1. amorphous Si44N62H26 (a model of SiN:H at 20 at.% H concentration), one CO2 molecule: rev-vdW-DF2 on r2SCAN+rVV10 geometries (remark: not checked against measurements; the glass is a bond-switching model; for the intact gas, which may also react with the glass) insertion energy at the most favorable site (from the gas phase, negative when bound, median across 5 cells) -0.06 eV